Simulation summary

* solid CdI2, layered structure, space group P3m1, 10 formula units per primitive cell: rev-vdW-DF2 ρ 5.591 g cm⁻³, lattice constant a 4.287 Å, lattice constant c 68.347 Å
* slab of Si(111) whose top-layer atoms are each capped with one H, etch step (*Si)3SiH + OH(g) → (*Si)3Si• + H2O(g) (OH• taking H), 1.15 nm² surface cell: rev-vdW-DF2//r2SCAN+rVV10 (remark: r2SCAN+rVV10 missed its lab check on barriers; a lower path may exist; no saddle was found; semilocal DFT tends to lower or remove radicals' barriers) effective activation energy Ea,eff (largest rise from any state to any subsequent state, desorption included) 0.15 eV
* V_W near the a-HfO₂/1L-WSe₂ interface, in monolayer WSe₂, 3.2 Å from interface 2, coordinated by 6 Se: r2SCAN+rVV10 (remark: one site in one model; the same calculation in HSE06 missed its lab check) effective Hubbard correlation energy U of the defect at charge +1 0.36 eV
* MgZn₇Se₈ in F-43m, #216, Rh on the Zn site, chemically ordered alloy, 4b site, 4 Se neighbors, mean bond length 2.47 Å: DD-RSH-CAM nearest-neighbour distance dNN of Rh (neighbour: Se), charge +1 2.42 Å, distance of the Rh atom from the lattice site, charge +1 0.04 Å, nearest-neighbour distance dNN of Rh (neighbour: Se), charge 0 2.50 Å, distance of the Rh atom from the lattice site, charge 0 0.02 Å, nearest-neighbour distance dNN of Rh (neighbour: Se), charge -1 2.53 Å, distance of the Rh atom from the lattice site, charge -1 0.20 Å
* hydroxylated α-Al₂O₃(0001) surface with 15.3 nm⁻² of bridging OH, reaction O-H* + Al2Me6 → O-Al2Me5* + CH4 (first ligand exchange), 1.37 nm² supercell: RPBE//r2SCAN+rVV10 (remark: r2SCAN+rVV10 missed its lab check on barriers; a lower path may exist) reaction barrier with respect to the adsorbed initial state 1.01 eV, ΔETS (vs. separated reactants) 1.20 eV, reverse activation barrier, highest minimum-to-saddle-point rise 2.24 eV, overall ΔE‡ including the desorption step (greatest rise from any state to any that follows it) 1.20 eV
* monoclinic ZrO2 in P21/c, Mg on Zr's site next to Mg on Zr's site, in its lowest form at each charge: r²SCAN (remark: not checked against measurements) lowest diagonal component of the elastic dipole tensor in its principal axes, for charge state -2 and a Fermi level at the valence band edge (positive if it swells the crystal) -8.6 eV, middle of the three eigenvalues of the elastic dipole P, charge state q = -2, Fermi level pinned at the VBM, P > 0 for expansion -2.9 eV, highest principal component of the elastic dipole tensor, P_max (charge state -2, Fermi level at the valence band maximum, positive for expansion of the host) 7.2 eV
* CCHCH₂O(ads) → CCHCHO(ads) + H(ads) on the Pt(111) surface: optB88-vdW//rev-vdW-DF2 (remark: the same calculation in rev-vdW-DF2 missed its lab check) intrinsic activation energy of the surface step, from the adsorbed reactant 0.50 eV
* reaction MoCp2Cl2* → MoCpCl2* + (Cp)* on Mo(110) precovered with 6.8 Cl per nm², surface cell area 1.75 nm²: rev-vdW-DF2 (remark: this method missed its lab check on clean surfaces' barriers; an adsorbed state may be short-lived; the path may rise further; only an estimate, as no saddle converged) intrinsic activation energy of the surface step, from the adsorbed reactant 1.30 eV
* Si₂Cl₆* → SiCl₂SiCl₃* + Cl* on a NiSi(111) slab (Ni/Si-terminated) with a preadsorbed Cl coverage of 5.2 nm⁻², surface cell area 1.16 nm²: harmonic transition-state theory on RPBE//rev-vdW-DF2 (remark: the barrier may be too high, as the path starts above the reactants' lowest state; the layer rearranges into a higher form than its reference, and a lower one may exist; the search may have missed a lower arrangement of the layer; may be too fast, as any rise to the separated fragments isn't counted) base-10 logarithm of the reaction probability per incident gas molecule at 300 °C, if not blocked by the layer -30.8
* 4H-SiC in P63mc, Ga on C's site, 4H polytype, hexagonal (h) C site, neutral, 1 unpaired electron, 1e20 defects/cm³, averaged over directions: PBEsol (partly with r2SCAN force constants) + T-matrix and Boltzmann transport (remark: the same calculation in r2SCAN missed its lab check; leaves out scattering by the defect's spin or reorientation; rough, as its electronic state depends on the k-points; sensitive to a small gap between the defect's levels) lattice thermal conductivity κL at 300 K for a boundary mean free path of 20 nm 21.4 W m-1 K-1, lattice thermal conductivity κL at 300 K for a boundary mean free path of 100 nm 39.6 W m-1 K-1, lattice thermal conductivity κL at 300 K for a boundary mean free path of 1000 nm 60.9 W m-1 K-1
* OsAl in Pm-3m, dissolved La, rich limits set by the pure elements or spontaneous vacancies, ignoring other compounds: PBEsol on r2SCAN geometries (remark: the same calculation in r2SCAN missed its lab check; this route is in doubt) Q (V_Os mechanism, equilibrium, Os-rich, from the most stable site) 4.04 eV, equilibrium activation energy for diffusion by the Al vacancy mechanism, relative to its most stable site (Os-rich limit) 5.87 eV, equilibrium activation energy for diffusion by the Os vacancy mechanism, relative to its most stable site (Al-rich limit) 3.34 eV, Q (V_Al mechanism, equilibrium, Al-rich, from the most stable site) 7.99 eV
* polar Pca2₁ phase of HfO₂ with 3.12 cat.% Si and 3.12 cat.% Ce, stress-free, Hf₃₀SiCeO₆₄ SQS supercell, one configuration: r2SCAN+rVV10 mean static relative permittivity at constant strain 22.3, static dielectric tensor component ε11 at fixed strain, with 1 along the long axis a 19.4, clamped static relative permittivity along b 24.3, κ along the polar axis c (static, fixed strain) 23.3
* antipolar Pbca HfO₂ (100) slab in vacuum (6 cation layers), indices w.r.t. 10.0×5.2×5.0 Å cell, O swapped for 2 F on both sides, 2× per side per 26 Å²: r2SCAN on r2SCAN+rVV10 geometries (remark: not checked against measurements; the bare film is only metastable) ΔE per O → 2 F exchange vs. the bare slab (HF in, H₂O out, negative if favorable) -2.650 eV
* surface reaction SiCl₂I₂_ads → SiClI₂_ads + Cl_ads on CoSi₂(110), Co/Si termination: r2SCAN+rVV10//rev-vdW-DF2 (remark: not checked against measurements) ΔE of reaction with adsorbates at infinite separation -1.30 eV
* bond scission of adsorbed Al(CH₃)₃Cl that gives Al(CH₃)₂Cl* and CH₃* on the Al-terminated (10-11) surface of Ni₂Al₃: RPBE//rev-vdW-DF2 (remark: no saddle, as the path falls straight to the products) barrier along the proposed path, relative to the adsorbed reactant 0.52 eV
* cleavage of the Si–H bond in the SiH₂(GeH₃)–H cluster model of SiGe by NH₂O⁻ in aqueous solution, with 3 extra explicit water molecules and 1 M etchant, via an associative route: DLPNO-CCSD(T)/CBS//B3LYP-D4 plus ωB97M-V/SMD solvation (remark: this method missed its lab check) Gibbs free energy of the reactant complex relative to the separated reactants at 25 °C 31.3 kJ mol⁻¹, ΔG(separated reactants → intermediate adduct) at 25 °C 5.6 kJ mol⁻¹, G_rel of the second TS (Si–H bond rupture with H transfer, 25 °C, zero at the isolated reactants) 81.2 kJ mol⁻¹, Gibbs free energy of the product complex relative to the separated reactants at 25 °C -53.7 kJ mol⁻¹
* the transition state of the gas-phase ligand exchange Nb(CH3)3Cl2 + Zn(C2H5)2 → Nb(C2H5)(CH3)2Cl2 + Zn(C2H5)(CH3), singlet path: ωB97X-D3(BJ) r(Zn–C) for the bond being formed 2.32 Å, MBO of the forming Zn–C bond 0.26
* layered hexagonal AlN alloyed with Zn and Hf (8.33% and 8.33% of the cation sublattice, respectively), flat layers imposed, wz (0001) in-plane lattice, ε∥ = -3%, 1 SQS, Al₄₀Zn₄Hf₄N₄₈: r2SCAN+rVV10 effective coordination number of nitrogen 3.2, average first-shell bond length of N 1.788 Å
* bixbyite In₂O₃, Be on the In site, charge +1, spin 1, on the In site with 6 O at a mean 2.19 Å, about C1 symmetry, nucleus: In with 6 O at 2.14 to 2.32 Å, 2.24 Å from the atom with the most spin: r2SCAN on HSE06 geometries (remark: a lower, rearranged state exists; the sign means little, as η is near 1) CQ(¹¹⁵In) 169 MHz
* initially bare GaAs(110), after adsorbing 17.7 F per nm², reaction HF(g) → F(surface) + 1/2 H2(g), 1.35 nm² cell: rev-vdW-DF2//r2SCAN+rVV10 (remark: r2SCAN+rVV10 missed its lab check on metals; a rebuilt layer, which a real surface needn't reach) coverage-averaged reaction energy, 0 → this coverage -0.51 eV
* a-Ta₂O₅, reaction Ta-O + H2S → Ta-SH + H-O of one molecule with one Ta-O bond, before gas exposure, at one 1.84 Å bond chosen for a low TS, where the attacked Ta is 6-fold coordinated by O and the leaving O is 2-fold coordinated by Ta with a bond angle of 141°: r2SCAN+rVV10 (remark: a learned potential made the glass) net charge on the attacked Ta by Bader partitioning 2.98 e, net atomic charge of the leaving O from Bader analysis -1.14 e
* osmium adatom on aluminum (111): r2SCAN+rVV10 (remark: it's partly embedded in the top layer) energy change on exchange with a surface atom -2.551 eV
* polar Pca2₁ phase of ZrO₂ with 9.38 cat.% La and 9.38 cat.% V, 0 GPa, Zr₂₆La₃V₃O₆₄ quasirandom supercell, single configuration, single domain, 1-axis on the long axis, 3-axis on the polarization vector as defined from cubic fluorite: r²SCAN (remark: not checked against measurements; the polar phase is strongly distorted) e33 piezoelectric coefficient -1.89 C/m², e31 piezoelectric coefficient -3.53 C/m², e32 piezoelectric coefficient -2.58 C/m², e15 piezoelectric coefficient -0.36 C/m², e24 piezoelectric coefficient 0.99 C/m²
* the aqueous equilibrium [Hf(OH)4(H2O)2] + C6H15NO3 ⇌ [Hf(C6H12NO3)(OH)(H2O)2] + 3 H2O, ligand, in any protonation state: triethanolamine: LC-ωPBE-D3(BJ)/SMD//B3LYP-D4 with no outer waters (remark: not checked against measurements, and ωB97M-V/SMD's mean absolute error on binding constants is 9.3 log units) log10(Keq) at T = 25 °C 10.0